Computed values

Formula & Space group & System & Method & Remark & Result \\
\hline
gaseous tris(dimethylamido)bismuth (Bi(NMe2)3) & - & C atom (bonded to 3 H and N; one of 6 alike), free molecule & r2SCAN+rVV10 & - & shortest bond length C-H 1.09 Å; longest bond length C-H 1.10 Å; bond length C-N 1.45 Å \\
the aqueous cleavage of the Si-Cl bond of Si(OSiH3)2(OH)-Cl (a cluster model of SiO2 with leftover Cl) by F⁻ & - & 3 further explicit waters, etchant at 1 mol/L, an alternative to the lowest path found, direct path with no adduct & PBE0-D3(BJ)/SMD//B3LYP-D4 & this method missed its lab check & Gibbs energy barrier at 25 °C (largest rise from the reactants or any minimum reached first) 45.2 kJ/mol \\
loss of one Cl atom from adsorbed MoCl$_2$ to the Mo(111) surface, leaving MoCl* and Cl* & - & - & r2SCAN+rVV10//rev-vdW-DF2 & this method puts whole depositions too far uphill & reaction energy (each species adsorbed separately) -0.07 eV \\
elementary step CHC* → C2* + H* on the Si-terminated (011) surface of IrSi (axes b < a < c) & - & - & rev-vdW-DF2 & not checked against measurements & reaction energy (each species adsorbed separately) 0.80 eV \\
amorphous phase of In-Ga-Zn-O with 10:1:1 cation stoichiometry & - & O atom (bonded to 3 In and 1 Ga at 1.90 to 2.27 Å), pristine structure from quench run 3 & r2SCAN with semicore states & such values missed their lab check; a learned potential made the glass & quadrupole coupling C_Q of ¹⁷O -2.73 MHz \\
amorphous HfO$_2$ surface with an OH density of 6.7 nm⁻² & - & (diethylamino)trimethylsilane adsorbed, 1.19 nm² periodic slab, gas held at 10 Pa & transition-state theory on rev-vdW-DF2//r2SCAN+rVV10 & not checked against measurements; one patch of a glass that a learned potential made & log10 of the equilibrium fractional coverage by the intact molecule, ignoring reactions (250 °C) -7.1 \\
Si(100)-(2×1) with H-Si-Si-H surface dimers & - & reaction Si-H* + SiMe3Cl → Si-SiMe3* + HCl (ligand exchange on a hydrogen-ended surface), surface supercell of 1.18 nm² & transition-state theory on ωB97M-V//r2SCAN+rVV10 & not checked against measurements & log10 of the rate of crossing the barrier in s⁻¹ (from the gas at 1 Torr, per free site, 100 °C) -21.7; log10 of the rate of crossing the barrier in s⁻¹ (from the gas at 1 Torr, per free site, 200 °C) -16.8; log10 of the rate of crossing the barrier in s⁻¹ (from the gas at 1 Torr, per free site, 300 °C) -13.7; log10 of the rate of crossing the barrier in s⁻¹ (from the gas at 1 Torr, per free site, 400 °C) -11.4; log10 of the rate constant of crossing the barrier in s⁻¹ (from the adsorbed state, 100 °C) -15.0; log10 of the rate constant of crossing the barrier in s⁻¹ (from the adsorbed state, 200 °C) -9.3 \\
cleavage of the Ge–O bond by aqueous H$_2$PO$_4$⁻ in the Ge(OH)$_3$-OGe(OH)$_3$ cluster model of GeO$_2$ & - & explicit solvation by 3 further H2O, 1 mol dm⁻³ etchant, by an associative mechanism & ωB97M-V/SMD//B3LYP-D4 & this method missed its lab check & Gibbs energy barrier at 25 °C (largest rise from the reactants or any minimum reached first) 36.3 kJ/mol; log10 of the Eyring rate per bond in s⁻¹ (25 °C, 1 mol/L of etchant) 6.4; log10 of the second-order Eyring rate constant per bond in L mol⁻¹ s⁻¹ (25 °C, dilute limit) 8.7 \\
the gas-phase reaction Zr(NEtMe)4 → Zr(NEtMe)3 + NEtMe & - & - & a collision-limit estimate on r2SCAN-D4//PBE0-D3(BJ) & not checked against measurements & log10 of an upper bound on the high-pressure rate constant in s⁻¹ (200 °C) -17.2; log10 of an upper bound on the high-pressure rate constant in s⁻¹ (300 °C) -10.6; log10 of an upper bound on the high-pressure rate constant in s⁻¹ (400 °C) -6.0 \\
InGaZnO4 & P2/m & P on O's site, Ga and Zn ordered in rows, charge 0, spin 1/2, on the O site with 2 Ga and 2 Zn at a mean 2.03 Å, about Cs symmetry, nucleus: In with 6 O at 2.13 to 2.24 Å, 3.44 Å from the atom with the most spin & PBEsol on HSE06 geometries & this charge is never the stable one; the isotropic part lacks core polarization & isotropic ¹¹⁵In hyperfine coupling a -21.7 MHz; axial ¹¹⁵In hyperfine coupling b (A∥ = a + 2b) -0.20 MHz \\
reaction RuCp2* + O* → Ru(Cp)* + cyclo[CH(O)CHCHCHCH]* on Ru(0001) precovered with 5.0 O per nm² & - & A = 1.59 nm² & optB88-vdW//rev-vdW-DF2 & the same calculation in rev-vdW-DF2 missed its lab check on clean surfaces' barriers; a lower path, on which other bonds change too, may exist; the barrier may be too low, as DFT didn't follow the whole path; the clean surface's value is doubtful; only an estimate, as no saddle converged; the clean surface's cell may differ in width & energy of the transition state less that on the clean surface, both relative to the gas 1.13 eV \\
SrTiO$_3$ (perovskite) & - & (001) film clamped to the lattice of BaSnO3, space group Ima2, pseudocubic axes a ≤ b & LDA & not checked against measurements; the cell is polar, so this may be a frozen ferroelectric's response; omits the quantum motion that keeps real SrTiO3 non-polar & ionic polarization from formal charges 44.7 μC/cm² \\